First-principles data

[DFT-PBEsol] AlGa2In3P6 (#156), substitutional Cd impurity at the Ga site (site 1 of 2), 1 of 6 replaced: lattice constant a = 4.019 Å, lattice parameter c = 19.69 Å, ⟨d⟩ from the doped site to its 4 NNs = 2.535 Å, change in average atomic volume = 0.936 %